Q: What does PBEsol+DMFT give for Ti2MnIr2CuGa2 [P-4m2, #115]?
A: The maximum long-time d-shell magnetic moment in the paramagnetic phase is 0.282 μB, the maximum instantaneous local moment of a d shell is 1.921 μB and the quasiparticle mass enhancement is 1.177.

Q: What does PBEsol+DMFT give for WCoPt [Imm2, #44]?
A: The maximum long-time d-shell magnetic moment in the paramagnetic phase is 0.289 μB, the maximum instantaneous local moment of a d shell is 1.486 μB and the quasiparticle mass enhancement is 1.373.

Q: What does PBEsol+DMFT give for W3VC4 [Amm2, #38]?
A: The maximum long-time d-shell magnetic moment in the paramagnetic phase is 0.163 μB, the maximum instantaneous local moment of a d shell is 1.743 μB and the quasiparticle mass enhancement is 1.082.

Q: What does PBEsol+DMFT give for Co2RuAl2 [C2/m]?
A: The maximum long-time d-shell magnetic moment in the paramagnetic phase is 0.738 μB, the maximum instantaneous local moment of a d shell is 1.563 μB and the quasiparticle mass enhancement is 1.986.

Task: estimate the PBEsol+DMFT result for TaNb2W3 [P4/mmm].
Answer: maximum long-time d-shell magnetic moment in the paramagnetic phase 0.048 μB, maximum instantaneous local moment of a d shell 1.703 μB and quasiparticle mass enhancement 1.022

Task: estimate the PBEsol+DMFT result for Heusler TaCo2Ga (-3.6% biaxial (001) strain at constant perpendicular cell length).
Answer: maximum long-time d-shell magnetic moment in the paramagnetic phase 0.415 μB, maximum instantaneous local moment of a d shell 1.426 μB and quasiparticle mass enhancement 1.721

Q: What does PBEsol+DMFT give for CoSi [Pnma, #62]?
A: The maximum long-time d-shell magnetic moment in the paramagnetic phase is 0.182 μB, the maximum instantaneous local moment of a d shell is 1.337 μB and the quasiparticle mass enhancement is 1.428.

Q: What does PBEsol+DMFT give for hexagonal MoP?
A: The maximum long-time d-shell magnetic moment in the paramagnetic phase is 0.097 μB, the maximum instantaneous local moment of a d shell is 1.715 μB and the quasiparticle mass enhancement is 1.090.